(100) silver zinc phosphate surface in I-4, 7.7 Å thin film by HSE06 => E<sub>surf</sub> 0.5 J/m²
M'-type lutetium tantalate, Sr incorporated on the Lu sublattice (Sr<sub>Lu</sub>), 1/4 substitution by HSE06 => theoretical largest eigenvalue gap in the neighborhood of the Fermi level 5.336 eV, theoretical energy gap between occupied and unoccupied states 0.000 eV, total magnetization of the cell 1 μB, largest local spin magnetic moment μ<sub>spin</sub> 0.118 μB
(110) Hf<sub>3</sub>Pd<sub>5</sub> surface in P4/mmm, 7.2 Å thin film by mBEEF => workfunction 4.2 eV
InB<sub>4</sub>Sb<sub>5</sub> in Cm, neutral B vacancy defect (Vac<sub>B</sub>) (site 1 of 2), vs. pure elements, 30 atoms/cell by r2SCAN+SOC (remark: doubtful: it includes the strain energy of another functional's geometry) => formation enthalpy -0.4 eV
RbHgBr3 in C2/m by SevenNet-0 (machine-learned potential) => cell volume per atom 41 A^3/atom
TiTa<sub>2</sub>VC<sub>3</sub> in R3m by r2SCAN+rVV10 (remark: doubtful: the average over energy may be far from the value at the Fermi level itself, and can even change the other way) => average DOS within approximately ±0.4 eV of the Fermi level 0.522 states/eV per atom
PtNiCuAl in Pmmm, neutral Cu vacancy, 32-atom cell, from the pure elements by SOGGA11 (remark: doubtful: it includes the strain energy of another functional's geometry) => formation enthalpy 1.0 eV
Y<sub>3</sub>As<sub>2</sub>PO<sub>12</sub> in C222 by HSE06 => theoretical bandgap 5.9 eV
Ta<sub>2</sub>Nb<sub>3</sub>VC<sub>3</sub> in P3m1, neutral vanadium vacancy defect (Va<sub>V</sub>), vs. pure elements, 36 atoms/cell by HSE06 (remark: doubtful: it includes the strain energy of another functional's geometry) => formation enthalpy 4.9 eV
gold(I) iodide in C2/m, two-dimensional (2D) nanosheet, layer count 2 by rVV10 (remark: doubtful) => harmonic mean of the directional hole effective masses 0.276 m_0
HfTi5AlC3 in R3m, neutral Al-on-C antisite (site 1 of 3), 40-atom cell, from the pure elements by SevenNet-0 (machine-learned potential) => formation enthalpy 4.5 eV
Au<sub>12</sub>CuIn<sub>3</sub> in Amm2, neutral Au vacancy defect (Vac<sub>Au</sub>) (site 5 of 7), 32 atoms per supercell by r2SCAN+SOC => average DOS within approximately ±0.4 eV of the Fermi level 0.320 states/eV per atom